* Sc2HfB6 in P6/mmm, neutral C at an interstitial site, 27-atom cell: r²SCAN maximum host-atom displacement 0.471 angstrom
* MgZn2Se2Te in Imm2, Au substitutional on Mg, 1 in 5: HSE lattice parameter a 4.094 angstrom, cell parameter along the b axis 12.71 angstrom, lattice parameter c 6.011 angstrom, average distance from the dopant site to its 4 nearest neighbors 2.654 angstrom, change in average atomic volume -0.547 %
* Pd5Cu4 (110) in I4/mmm, 11.4 Å film: PBEsol+DMFT largest persistent d-electron local moment in the paramagnet 0.045 μB, maximum short-time (τ = 0) d-shell moment 0.608 μB, quasi-particle mass in units of the bare band mass 1.041
* CaRhAl5 in P4/mmm, Cd substitutional on Al (12-fold site), 1 in 20: rev-vdW-DF2 N(E) within ~0.4 eV of EF 0.368 states/eV per atom
* Ru2FeAl in R-3m, Hf substitutional on Fe, 1 in 8: r²SCAN N(E) within ~0.4 eV of EF 0.540 states/eV per atom, spin polarization near EF 3.89 %, net μ_spin per cell 3.464 μB, highest spin magnetic moment among all atomic sites 3.044 μB
* Ba2MgF6 in P-3m1, O substitutional on F, 1 in 18: GGA-PBEsol net μ_spin per cell 1 μB, highest spin magnetic moment among all atomic sites 0.813 μB
* SrCuInSe3 (010) in P21/m, 4.0 Å film: GGA-PBEsol γ_surf 0.36 J m⁻²
* La2AgAu3Sn4 in P-4m2, neutral vacancy on the Sn sublattice (site 1 of 3), 30-atom cell, from the pure elements: HSE (remark: doubtful: it includes the strain energy of another functional's geometry) E_f 0.84 eV